| Crystal | Space group | Case | Theory | Remark | Result |
|---|---|---|---|---|---|
| thermal ALD of NiSi2 on Si-terminated NiSi2(111) from NiCp2, then SiH3CH3 | - | doses: 10 Pa for 2 s then 100 Pa for 10 s, with 5 s purges | a mean-field microkinetic model on r2SCAN+rVV10//rev-vdW-DF2 (worse than guessing on published processes) | this model missed its lab check; growth from the precursor alone may be false; the model has no sink for the precursor's carbon, so any that stays limits growth; saturation is unsure, as dense layers rebuild the surface; no growth of NiSi2, with solid SiC favoured; that may be false, as this functional puts deposition too far uphill | net per-cycle Ni growth at 300 °C 0.085 atoms/nm²; net per-cycle Si growth at 300 °C 0.17 atoms/nm² |
| amorphous In-Ga-Zn oxide (In:Ga:Zn = 3:1:2) | - | O atom (bonded to 3 In and 1 Zn at 1.95 to 2.25 Å), defect-free, quenched sample 2 | r2SCAN with semicore states | such values missed their lab check; a learned potential made the glass | ¹⁷O QCC (C_Q) -1.85 MHz |
| aluminum amidinate Al(iPr-amd)(CH3)2 on the CoAl (110) surface terminated by aluminum and cobalt | - | iPr-amd: N,N'-diisopropylacetamidinate | optB88-vdW//rev-vdW-DF2 | the same calculation in rev-vdW-DF2 missed its lab check on binding energies | adsorption free energy in the harmonic approximation at 200 °C and 10 Pa 0.30 eV; adsorption free energy in the harmonic approximation at 300 °C and 10 Pa 0.66 eV; adsorption free energy in the harmonic approximation at 400 °C and 10 Pa 1.02 eV |
| surface Si vacancy on Si-terminated TiSi2(021) (C49 structure) | - | without surface reconstruction | DFT-r2SCAN | not checked against measurements; another, rearranged cut of this plane is lower; this ideal face wouldn't be stable in equilibrium | effective formation energy at 300 °C relative to the stoichiometric bulk crystal 0.34 eV |
| F on O's site in amorphous Ga-Zn oxide (Ga:Zn = 1:5) | - | mean over sites | DFT-HSE06 | a learned potential made the glass; not checked against measurements | energy change on filling the oxygen vacancy from ½F2 (charge 0 before and +1 after, Fermi level at the conduction band edge, negative if favourable) -3.93 eV; energy change on filling the oxygen vacancy from ½F2 (charge +2 before and +1 after, Fermi level at the conduction band edge, negative if favourable) -4.80 eV |
| Pca2₁ HfO2 with 12.5% Ti on the cation sites | - | (001)-oriented film at -2% biaxial strain, single Hf28Ti4O64 special quasirandom structure | r2SCAN+rVV10 | - | cell volume normalised by the number of cation sites 31.64 Å3; mean polar shift of the anions from ideal fluorite positions 0.304 Å; mean of the two in-plane normal stresses (positive in tension) -10.1 GPa |
| Al2O3-covered In0.5Ga0.5As(110) | - | As atom (bonded to 2 Ga at 2.45 to 2.49 Å and 2 In at 2.63 to 2.64 Å; 2.9 Å into the In0.5Ga0.5As from the interface) in a stack | HSE06 ΔSCF | atoms' shifts narrowly missed their lab check; one small model of the interface; the alloy is an ordered stand-in | E_B − ⟨E_B⟩ for As 3d (average taken inside the In0.5Ga0.5As) 0.10 eV |
| reaction NH2* + O* → NH* + OH* on the Co/Si-terminated CoSi(100) surface | - | - | r2SCAN+rVV10//rev-vdW-DF2 | not checked against measurements; the energy of spin polarization is rev-vdW-DF2's; the slab's lower magnetic state isn't used | reaction energy at infinite separation of the adsorbed species 0.42 eV |
| Al2O3(0001) (α phase, clean surface) | - | N atom (in C2H6N; bonded to 2 C, and to Al of the surface) of the adsorbed product of the step SiMe2(NMe2)2 → SiMe2(NMe2)* + NMe2*, coverage = 0.73/nm2 | r2SCAN ΔSCF on r2SCAN+rVV10 geometries | not checked against measurements; the product may have lower forms | N 1s photoemission peak shift on the binding-energy scale, taking N coordinated to 2 C and one Si in vapor-phase SiMe2(NMe2)2 as zero -2.02 eV; initial-state shift ΔE_init(N 1s) relative to N bonded to 2 C and Si in a free SiMe2(NMe2)2 molecule -1.19 eV; screening contribution to ΔBE(N 1s) relative to N bonded to 2 C and Si in gaseous (CH3)2Si[N(CH3)2]2 -0.83 eV |
| bare (-111) surface of monoclinic HfO2 | - | surface Hf atom (bonded to 6 O, and to F of the adsorbate; 0.8 Å below the adsorbate-free surface's top heavy atom) beside the adsorbed product of the step MoF6 → MoF5* + F*, coverage = 0.76/nm2 | PBEsol ΔSCF on r2SCAN+rVV10 geometries | its lab check passed, but had no case like this; its calibration, in a metal, may not carry over; the product may have lower forms; less sure for a transition metal in a compound | Hf 4f7/2 binding energy (referenced to the vacuum level of the adsorbate-free surface, calibrated to one measured line) 21.39 eV |
| bond cleavage in adsorbed CH3NCH2 yielding CH3NCH* + H* on the Mo/Si termination of tetragonal MoSi2(110) | - | - | harmonic transition-state theory on RPBE//rev-vdW-DF2 | - | log10 of the rate constant of the forward reaction in s⁻¹ at 200 °C 7.8; log10 of the rate constant of the forward reaction in s⁻¹ at 300 °C 8.8; log10 of the rate constant of the forward reaction in s⁻¹ at 400 °C 9.5; log10 of the backward rate constant in site⁻¹ s⁻¹ at 300 °C and unit coverages 7.0; base-10 logarithm of the reactive sticking coefficient at 300 °C -1.0 |
| 4H-silicon carbide | - | Fe_{Si} center, 4H polytype, charge +1, spin 3/2, on the hexagonal site of Si, about C3v symmetry, nucleus: C with 3 Si at 1.87 to 1.88 Å and 1 Fe at 1.94 Å, 1.94 Å from the atom with the most spin | DD-PBE0 on HSE06 geometries | the ground state is unsure | isotropic ¹³C hyperfine coupling constant 12.0 MHz; dipolar part of the ¹³C hyperfine interaction, (A∥ − A_iso)/2 5.88 MHz; ∫(ρ↑ − ρ↓) dV over the atom's Voronoi cell 0.171 electrons |
| β-Si3N4(0001) with 6.0 NH2 and 6.0 NH per nm² | - | band of the antisymmetric N-H stretch of weakly hydrogen-bonded NH2 bonded to Hf and Si (one mode per cell) at the reacting site before the step N-HfCl3* + NH3 → N-HfCl2(NH2)* + HCl (earlier: HfCl4 binds at N-H and loses Cl as HCl), 1.5 nm² cell | rev-vdW-DF2 | not checked against measurements | infrared band strength per cell for out-of-plane polarisation 11 km/mol |
| β-ZrF4(100) decorated with a single ZrF4 unit | - | ligand transfer F* + TiCl4 → Cl* + TiFCl3, which hands Cl to the added Zr atom (originally bonded to 6 F), in-plane supercell area: 1.54 nm2 | HSE06-D3(BJ)//r2SCAN+rVV10 | r2SCAN+rVV10 missed its lab check on barriers; a higher saddle may lie on the way; a lower path may exist; the saddle may be that of another motion; this method's largest rise lies between other states | activation energy from the adsorbed state 0.05 eV; E_TS relative to the separated reactants -0.95 eV; reverse barrier from an intermediate 0.16 eV; overall barrier height with desorption, max(E_j − E_i) for state j after state i 1.06 eV |
| Al3Ni | #62 | Al_{Ni} center | r2SCAN + dilute-defect thermodynamics with r2SCAN vibrations | not checked against measurements | base-10 logarithm of the equilibrium number of defects per lattice site at 400 °C in the stoichiometric compound -11.7; log10 c_eq (per lattice site) at 400 °C, Al-rich by 0.2 at.% -4.8; log10 c_eq (per lattice site) at 400 °C, Ni-rich by 0.2 at.% -16.8 |
| amorphous In-Ga-Zn oxide (In:Ga:Zn = 1:3:2) | - | O atom (bonded to 1 Ga and 2 Zn; 3.19 Å from the defect) at an O vacancy holding one H (charge +1; as H on metal; the missing O was bonded to 1 In, 1 Ga and 2 Zn; nearest metals Ga at 1.8 Å, Zn at 1.9 Å, In at 2.4 Å, Zn at 2.6 Å and Ga at 3.6 Å) | DFT-r2SCAN | such values missed their lab check; a learned potential made the glass | ¹⁷O QCC (C_Q) 4.37 MHz; asymmetry parameter η of the electric field gradient tensor 0.40 |
| N-decorated O vacancy near the interface of amorphous HfO2 on amorphous In3GaZn2O8 | - | 0.5 angstroms inside the In3GaZn2O8 (amorphous) from interface 2 | DFT-HSE06 | one site in one model; shallow levels aren't counted; includes a wider rearrangement of the stack | equilibrium charge state for E_F = E_VBM of a-In3GaZn2O8 3 e; equilibrium charge state at E_F = E_C in a-In3GaZn2O8 -1 e |
| Ti + OH dissociation channel of the isolated Ti(OH) molecule | - | - | r2SCAN-D4//ωB97X-D3(BJ) | not checked against measurements; a ground state's spin is unsure | dissociation energy at 0 K 5.14 eV |
| clean CoSi2(111) surface with Si–Co–Si trilayer termination | - | O atom (in C2CoNO3; bonded to N) of reacted Co(CO)3(NO) (split into C2CoNO3 (on Co and Si) and CO (on Co)), coverage = 0.91/nm2 | r2SCAN+rVV10 | other products may be lower | O–N bond length 1.15 Å; height above the topmost non-hydrogen atom of the adsorbate-free surface 3.3 Å |
| cleavage of the Si-N bond in SiF3-NHSiH3 (Si3N4 cluster model) by aqueous F⁻ in the presence of NH4⁺ | - | 3 extra explicit H2O, [preassociated etchant] = 1 M, associative mechanism | PBE0-D3(BJ)/SMD//B3LYP-D4 | this method missed its lab check; in ωB97M-V/SMD it lies below a neighboring minimum, so is no barrier from that side | G_rel(TS2) at 25 °C (Si–O bond making, isolated reactants = 0) 14.2 kJ/mol; fourth transition-state free energy with respect to infinitely separated reactants (2 hydrogen transfers, 25 °C) -26.3 kJ/mol |
| gaseous Pd(allyl)H | - | name: (allyl)hydridopalladium | r2SCAN-D4//ωB97X-D3(BJ) | not checked against measurements | IE_v 8.28 eV; adiabatic ionization potential with rearrangement of the cation 7.06 eV; vertical first electron affinity 0.62 eV; AEA 0.95 eV; vertical detachment energy (VDE) of the anion 1.30 eV |
| reaction Al(C2H5)3* + ScCp2Cl* → Al(C2H5)3Cl* + ScCp2* on Al/Sc-terminated Al3Sc(111) | - | - | harmonic transition-state theory on RPBE//rev-vdW-DF2 | - | 200 °C forward rate constant per site at unit coverages, log10(k/s⁻¹) 4.4; 300 °C forward rate constant per site at unit coverages, log10(k/s⁻¹) 6.0; 400 °C forward rate constant per site at unit coverages, log10(k/s⁻¹) 7.0; log10 of the backward rate constant in site⁻¹ s⁻¹ at 300 °C and unit coverages 11.2 |
| clean Al(110) surface after uptake of 17.8 Cl atoms/nm² | - | in-plane supercell area: 0.90 nm2 | rev-vdW-DF2//r2SCAN+rVV10 | a rebuilt layer, which a real surface needn't reach; r2SCAN+rVV10 missed its lab check on level shifts | work function Φ 5.96 eV; modification-induced work function change, ΔΦ 1.70 eV |
| ruthenium | #225 | substitutional Hf on the Ru site at the (111) intrinsic stacking fault, ΔE = E(site) − E(bulk site) | r2SCAN (VASP) | not checked against measurements | site energy ΔE in a hexagonal (ABA) stacking environment, 1.1 Å from the central plane of the planar defect 0.456 eV; segregation energy in a cubic-stacked layer 3.2 Å from the fault centre 0.091 eV; segregation energy in a cubic-stacked layer 5.4 Å from the fault centre -0.086 eV; segregation energy in a cubic-stacked layer 9.8 Å from the fault centre -0.012 eV |